| crystal | functional | result |
|---|---|---|
| gas-phase silyl group transfer between SnCl₂ and SiHCl₃ producing Sn(SiCl₃)Cl and HCl | ωB97X-D3(BJ) | Sn-Cl distance (reacting bond in the first reactant) 2.35 Å; Sn-Cl Mayer bond order (reacting bond in the first reactant) 1.01; Hirshfeld charge on the Sn in the first reactant 0.49 e; H-Si distance (reacting bond in the second reactant) 1.47 Å; H-Si Mayer bond order (reacting bond in the second reactant) 0.94 |
| gas-phase reaction SnCl₂ + HI → SnClI + HCl | ωB97X-D3(BJ) | Sn-Cl distance (reacting bond in the first reactant) 2.35 Å; Sn-Cl Mayer bond order (reacting bond in the first reactant) 1.01; Hirshfeld charge on the Sn in the first reactant 0.49 e; H-I distance (reacting bond in the second reactant) 1.61 Å; H-I Mayer bond order (reacting bond in the second reactant) 0.99 |